DFT results

At the DFT (r2SCAN) level, CaZrO3 (P4mm, #99) shows a Zr–O nearest-neighbor distance of 1.96 angstrom and a Ca–O nearest-neighbor distance of 2.41 angstrom.

At the DFT (r2SCAN) level, Mg2AgAu (Fm-3m, #225) shows a 4d-projected local density of states at the Fermi level per eV per silver atom of 0.024 and a 5d-projected local density of states at the Fermi level per eV per gold atom of 0.040.

According to DFT (r2SCAN), Ti2Mn4Al3 (P-3m1, #164) (remark: metallic, and in good metals electrons carry most of the heat) has a Pugh ratio (K/G) of 1.36, a longitudinal wave velocity of 5.91 km s⁻¹, a S-wave velocity V_S of 3.60 km s⁻¹, a Debye-averaged speed of sound of 3.98 km s⁻¹, a Debye temperature T_D of 489 K and a κ_L,min of 1.2 W/(m·K).

At the DFT (r2SCAN) level, Sr2PdIrO6 (C2/m) shows a net magnetic moment μ of 0.00 μB/atom.

At the DFT (r2SCAN) level, La5Si3P (P63/mcm, #193) shows a solar-weighted absorptance of an optically thick sample of 54 %, a daylight transmittance of a 10 nm film of 27 %, a width of the hyperbolic region of 0.00 eV and a mean interband ε″ (800–2500 nm) of 23.

According to DFT (r2SCAN), KAlCr2O8 (P-3m1, #164) has a density of states effective mass for electrons of 11 m_0, a conduction band effective density of states N_c at room temperature of 8.7e+20 cm^-3, a CB1–CB2 separation of 0.00 eV, an effective mass of holes of 2.2 m_0, a hole density-of-states effective mass of 4.1 m_0 and a N_v at room temperature of 2.1e+20 cm^-3.

At the DFT (r2SCAN) level, La2Pd2Al (Immm, #71) shows a 5d-projected local density of states at the Fermi level per eV per lanthanum atom of 0.83, a 4f-projected local density of states at the Fermi level per eV per lanthanum atom of 0.11, a 4d-projected local density of states at the Fermi level per eV per palladium atom of 0.21 and a 3p-projected local density of states at the Fermi level per eV per aluminum atom of 0.79.

According to r2SCAN+U, Cr2VO6 (Pbcn, #60) has a ΔE_f of -2.20 eV/atom.